Computed values

1. Fe12PtPd3 (space group Im-3m, No. 229), Au replacing Pd, site fraction 1/6: OFR2 (remark: doubtful: it includes the strain energy of another functional's geometry) energy of substitution 0.21 eV
2. Ga3SeS2, Cd replacing Ga (site 4 of 6) in a sheet, site fraction 1/18: HSE12s (remark: doubtful) CBM depth below vacuum 5.46 eV